Simulation summary

| formula | space group | functional | remark | ΔHf [eV atom⁻¹] |
|---|---|---|---|---|
| Nb2Si | I4/mcm, tetragonal | PBEsol | - | -0.63 |
| Ta2WS5Te | Cm, monoclinic | r2SCAN+D3(BJ) | - | -1.02 |
| Lu4S4TeSe | C2/m, monoclinic | PET-OMAD-S (machine-learned potential) | - | -1.71 |
| PtZrSi | Pnma, orthorhombic | r2SCAN | - | -1.24 |
| Mg6Al2N | Fm-3m | PET-OMAD-S (machine-learned potential) | - | -0.18 |
| CdLa3O | Pm-3m | WC | - | -1.34 |
| Co3IrSi4 | R3, rhombohedral | vdW-DF | doubtful: it includes the strain energy of another functional's geometry | -0.32 |
| Zr2HfN | C2, monoclinic | PET-OMat-S (machine-learned potential) | - | -0.99 |
| ZnCd2MgS4 | P3m1, trigonal | r2SCAN | - | -1.06 |
| MgNaRbSe2 | I-4m2, tetragonal | PBEsol | - | -1.12 |
| ZrMgN2 | I41/amd, tetragonal | LAK | doubtful: it includes the strain energy of another functional's geometry | -1.56 |
| SiGe5Sb8 | Cc, monoclinic | PBEsol | - | 0.22 |
| CdRuSr2O6 | C2/m, monoclinic | HSE06 | - | -1.73 |
| lithium indium oxide (LiInO2) | P3m1, trigonal | r2SCAN | - | -1.98 |
| IrPtNiSi3 | R3m | RPA@r2SCAN | - | -0.31 |
| AuCuLu10 | I4/mmm, tetragonal | PET-OMat-S (machine-learned potential) | - | -0.16 |